HfZrO4 (space group Pc, monoclinic), complex formed by an Al substitutional on Zr and a W substitutional on Hf, ordered phase of the alloy, minimum-energy defect configuration at each q
functional: DD-r2SCAN
remark: its two charges lie on unlike sites or axes; not checked against measurements
transition level above valence band (0/-1): 4.07 eV
pressure coefficient of the transition level's height above the valence band (0/-1): 23 meV/GPa
pressure coefficient of the transition level's depth below the conduction band (0/-1): -9 meV/GPa

zinc blende ZnTe, vacancy on the Te sublattice, overall spin moment 0 μB when the defect charge is +2, 1 μB when it is +1
functional: r2SCAN meta-GGA
remark: one charge is never the lowest (negative U); this method missed its lab check
transition level above valence band (+2/+1): 1.24 eV
transition level below conduction band (+2/+1): 0.56 eV

zinc blende GaAs (space group F-43m, cubic), complex formed by a B substitutional on Ga and Ga on the As site, global-minimum configuration found for each charge state
functional: r2SCAN meta-GGA
remark: the spin is unsure
transition level above valence band (+1/0): 0.04 eV
pressure coefficient of the transition level's height above the valence band (+1/0): -10 meV/GPa
pressure coefficient of the transition level's depth below the conduction band (+1/0): 121 meV/GPa

tetragonal GaAlSb2 (space group P-4m2, tetragonal), Li substitutional on Al, chemically ordered alloy
functional: DD-RSH-CAM
remark: spin-orbit coupling matters here, and is left out; may be too deep
transition level above valence band (-1/-2): 0.47 eV
transition level below conduction band (-1/-2): 0.69 eV

diamond cubic Si (space group Fd-3m), Pt on Si's site next to S on Si's site, in its lowest form at each charge
functional: HSE06 hybrid DFT
transition level above valence band (+2/+1): 0.29 eV
pressure coefficient of the transition level's height above the valence band (+2/+1): -3 meV/GPa
pressure coefficient of the transition level's depth below the conduction band (+2/+1): -14 meV/GPa

alpha-Al2O3 (space group R-3c, rhombohedral), Ta at an interstitial site, total magnetization (μB): 2 for q = -1, 1 for q = -2, metastable minimum for q = -2
functional: DD-r2SCAN
remark: one charge is never the lowest (negative U); the spin is unsure
transition level above valence band (-1/-2): 8.29 eV
transition level below conduction band (-1/-2): 1.86 eV

zinc blende AlSb, Ir substitutional on Al
functional: G₀W₀@r2SCAN + r2SCAN+rVV10 relaxation energies
remark: spin-orbit coupling matters here, and is left out; less sure for a partly filled d or f shell; a charge may not be stable; not converged with the cell's size; not checked against measurements
transition level above valence band (+2/+1): 0.17 eV

ZrSiO4 (space group I41/amd), P on Si's site next to a vacancy of Si, in its lowest form at each charge
functional: r2SCAN meta-GGA
remark: not checked against measurements
transition level above valence band (0/-3): 1.71 eV
pressure coefficient of the transition level's height above the valence band (0/-3): 14 meV/GPa
pressure coefficient of the transition level's depth below the conduction band (0/-3): 14 meV/GPa

hexagonal La2O3, Zn at an interstitial site
functional: G₀W₀@r2SCAN + r2SCAN relaxation energies
remark: r2SCAN misplaces the host's 4f levels; a lower state may be missing; the host's gap may be too narrow; not converged with the cell's size; not checked against measurements
transition level above valence band (0/-1): 4.92 eV

Al7BN8 (space group Cm), interstitial W, an ordered alloy
functional: HSE06 hybrid DFT
remark: a lower state may be missing; spin-orbit coupling matters here, and is left out; less sure for a partly filled d or f shell; the host's gap may be too narrow; this method missed its lab check
transition level above valence band (+2/+1): 1.71 eV
transition level below conduction band (+2/+1): 3.34 eV
transition level above valence band (+1/0): 2.28 eV
transition level below conduction band (+1/0): 2.76 eV

baddeleyite (ZrO2), Sn substitutional on Zr, overall spin moment 0 μB when the defect charge is 0, 1 μB when it is -1
functional: HISS
remark: one charge is never the lowest (negative U); this method missed its lab check
transition level above valence band (0/-1): 5.42 eV
transition level below conduction band (0/-1): 0.72 eV

CdI2-type HfS2, vanadium substitutional on Hf
functional: r2SCAN+rVV10 with HSE06 band edges
remark: less sure for a partly filled d or f shell; a lower state may be missing; this method missed its lab check
transition level above valence band (-1/-2): 1.50 eV
transition level below conduction band (-1/-2): 0.35 eV

orthorhombic Sb2Se3, Pt at an interstitial site
functional: DD-RSH-CAM
remark: a lower state may be missing; spin-orbit coupling matters here, and is left out; less sure for a partly filled d or f shell; this method missed its lab check
transition level above valence band (+4/0): 0.49 eV
transition level below conduction band (+4/0): 0.88 eV
transition level above valence band (0/-2): 1.00 eV
transition level below conduction band (0/-2): 0.37 eV

Aurivillius-phase SrBi2Ta2O9 (space group Cmc2_1, orthorhombic), Co at an interstitial site
functional: r2SCAN with HSE06 band edges
remark: a lower state may be missing; less sure for a partly filled d or f shell; the host's gap is unsure
transition level above valence band (+4/+3): 1.32 eV
transition level below conduction band (+4/+3): 2.44 eV
transition level above valence band (+3/+2): 2.02 eV
transition level below conduction band (+3/+2): 1.74 eV
transition level above valence band (+2/+1): 2.54 eV
transition level below conduction band (+2/+1): 1.22 eV

α-quartz GeO2 (space group P3_121, trigonal), Cd substitutional on Ge
functional: HSE06 hybrid DFT
remark: not converged with the cell's size; the host's gap may be too narrow
transition level above valence band (+3/+2): 1.26 eV
transition level below conduction band (+3/+2): 4.32 eV

InGaZnO4 (space group P2/m), Mg on Zn's site next to a vacancy of Zn, with its cations ordered, net spin 1 μB at charge +1 and 0 μB at charge 0
functional: DD-r2SCAN
remark: one charge is never the lowest (negative U)
transition level above valence band (+1/0): 1.86 eV
transition level below conduction band (+1/0): 2.22 eV

4H-SiC (space group P63mc), As on Si's site next to interstitial C, in its lowest form at each charge
functional: HSE06 hybrid DFT
remark: not checked against measurements
transition level above valence band (0/-1): 2.14 eV
pressure coefficient of the transition level's height above the valence band (0/-1): 3 meV/GPa
pressure coefficient of the transition level's depth below the conduction band (0/-1): -1 meV/GPa

wurtzite BeO (space group P63mc), interstitial Pt
functional: HSE06 hybrid DFT
remark: a lower state may be missing; spin-orbit coupling matters here, and is left out; less sure for a partly filled d or f shell; the host's gap may be too narrow; this method missed its lab check
transition level above valence band (+4/+3): 1.91 eV
transition level below conduction band (+4/+3): 7.65 eV
transition level above valence band (+3/+2): 2.22 eV
transition level below conduction band (+3/+2): 7.34 eV
transition level above valence band (+2/+1): 2.67 eV
transition level below conduction band (+2/+1): 6.89 eV

2H-MoSe2 (space group P6_3/mmc, hexagonal), Pt substitutional on Mo
functional: r2SCAN+rVV10 with HSE06 band edges
remark: spin-orbit coupling matters here, and is left out; less sure for a partly filled d or f shell; a charge may not be stable
transition level above valence band (-1/-2): 1.24 eV
transition level below conduction band (-1/-2): 0.15 eV

tetragonal MgZnSe2 (space group P-4m2, tetragonal), Er substitutional on Zn, chemically ordered alloy
functional: HSE06 + a hydrogenic model with r2SCAN's band mass
remark: the host's gap may be too narrow; this method missed its lab check; 4f levels left out
transition level above valence band (+1/0): 2.90 eV
transition level below conduction band (+1/0): 0.04 eV

single Mg atom adsorbed on a suspended 2H-MoTe2 monolayer
functional: HSE06 hybrid DFT
remark: the defect holds the carrier little better than the perfect sheet does; such values missed their lab check
transition level above valence band (0/-1): 1.61 eV
transition level below conduction band (0/-1): -0.04 eV
transition level relative to the vacuum level (0/-1): -3.60 eV

rhombohedral Bi2Se3 (space group R-3m, rhombohedral), Sr substitutional on Bi
functional: r2SCAN+rVV10 with HSE06 band edges + a hydrogenic model with r2SCAN's band mass
remark: spin-orbit coupling matters here, and is left out; this method missed its lab check
transition level above valence band (0/-1): 0.00 eV
transition level below conduction band (0/-1): 0.81 eV

wurtzite ZnO, complex formed by a Cu substitutional on Zn and a vacancy on the Zn sublattice, overall spin moment 3 μB when the defect charge is 0, 2 μB when it is -1
functional: r2SCAN meta-GGA
remark: this method missed its lab check
transition level above valence band (0/-1): 0.23 eV
transition level below conduction band (0/-1): 1.03 eV

monoclinic HfO2 (space group P2_1/c, monoclinic), complex formed by a Ca substitutional on Hf and a vacancy on the O sublattice, O site, CN = 3 (Hf), d_avg = 2.08 Å, M = 0 μB (q = 0), 1 μB (q = -1), metastable at q = -1
functional: HISS
remark: this method missed its lab check
transition level above valence band (0/-1): 5.01 eV
transition level below conduction band (0/-1): 1.57 eV